Calculated properties

Within DFT (r2SCAN), Mg₄Rh₂GaAl in P6̄m2, #187 is found to have a shortest Rh–Al distance of 2.50 Å, a shortest Rh–Ga distance of 2.50 Å, a Mg–Mg nearest-neighbor distance of 2.87 Å and a shortest Mg–Rh distance of 2.87 Å.

Zr8Rh3Ag in P4/mmm was studied in DFT (r2SCAN), where its shortest Zr–Rh distance equals 2.85 Å and its shortest Zr–Ag distance equals 3.02 Å.

Cs₂(OH)Br in P2₁/m, #11 was studied in r2SCAN+rVV10, where its shortest O–H distance equals 0.97 Å, its shortest Cs–O distance equals 2.83 Å and its shortest H–Br distance equals 3.24 Å.

Within DFT (r2SCAN), FeIr in R3̄m, #166 is found to have a shortest Fe–Ir distance of 2.63 Å.

Within r2SCAN+rVV10, Rb₂ZrIBr₅ in I4mm, #107 is found to have a shortest Zr–Br distance of 2.62 Å, a shortest Zr–I distance of 2.88 Å and a shortest Rb–Br distance of 3.78 Å.

Within DFT (r2SCAN), Ba₇H₁₂F₂ in P6̄, #174 is found to have a shortest Ba–H distance of 2.57 Å and a shortest Ba–F distance of 3.09 Å.

Mg₅Zn₂Ga₅ in C2/m, #12 was studied in DFT (r2SCAN), where its shortest Zn–Ga distance equals 2.51 Å, its Ga–Ga nearest-neighbor distance equals 2.65 Å, its shortest Mg–Ga distance equals 2.83 Å and its shortest Mg–Zn distance equals 2.87 Å.

Within DFT (r2SCAN), Hf2Rh2In in P4/mbm is found to have a shortest Hf–Rh distance of 2.71 Å and a shortest Rh–In distance of 2.95 Å.

Within r2SCAN+rVV10, Rb₂NaIrBr₆ in P3̄m1, #164 is found to have a shortest Ir–Br distance of 2.51 Å, a shortest Na–Br distance of 2.84 Å and a shortest Rb–Br distance of 3.53 Å.

TaRhPt4 in C2/m was studied in DFT (r2SCAN), where its Pt–Pt nearest-neighbor distance equals 2.76 Å, its shortest Rh–Pt distance equals 2.76 Å and its shortest Ta–Pt distance equals 2.77 Å.

Within r2SCAN+rVV10, FrInSe in Cmcm, #63 is found to have a shortest In–Se distance of 2.76 Å and a shortest Fr–Se distance of 3.62 Å.

Hf₂ZrFe₄As₄ in Pm, #6 was studied in DFT (r2SCAN), where its shortest Fe–As distance equals 2.44 Å, its shortest Hf–As distance equals 2.62 Å and its shortest Zr–As distance equals 2.74 Å.

Hg₂InBr in Cmcm, #63 was studied in r2SCAN+rVV10, where its shortest In–Br distance equals 3.01 Å and its Hg–Hg nearest-neighbor distance equals 3.14 Å.

Within r2SCAN+rVV10, Y5CoSb2 in Pnma is found to have a shortest Y–Co distance of 2.72 Å and a shortest Y–Sb distance of 3.10 Å.

K₄LaPu₃O₁₂ in I4/mmm, #139 was studied in DFT (r2SCAN), where its shortest Pu–O distance equals 1.96 Å, its shortest La–O distance equals 2.34 Å and its shortest K–O distance equals 3.06 Å.

NaPuO₂ in C2/c, #15 was studied in r2SCAN+U, where its shortest Pu–O distance equals 2.37 Å and its shortest Na–O distance equals 2.44 Å.